Q: What does r2SCAN on HSE06 geometries give for a cadmium atom occupying a gallium lattice site complexed with a germanium atom occupying a gallium lattice site in α-GaN (charge +1, spin 1/2, about C1 symmetry, nucleus: Ga with 4 N at 1.93 to 1.95 Å, 1.95 Å from the atom with the most spin, the higher in isotropic coupling's size of 2 such)?
A: The ⁶⁹Ga quadrupolar coupling constant CQ is 10.8 MHz and the atomic spin population (Voronoi partitioning) is -0.005 electrons.

Task: estimate the DD-PBE0 on HSE06 geometries result for a fluorine atom occupying an oxygen lattice site complexed with a lithium atom occupying a gallium lattice site in monoclinic Ga2O3 (charge +2, spin 3/2, on the Ga site with 4 O at a mean 1.84 Å and the O site with 4 Ga at a mean 2.01 Å, about Cs symmetry, nucleus: Ga with 6 O at 1.93 to 2.06 Å, 4.4 Å from the atom with the most spin, mean of 2 alike) (remark: the ground state is unsure; the sign means little, as η is near 1).
Answer: ⁶⁹Ga quadrupolar coupling constant CQ 10.7 MHz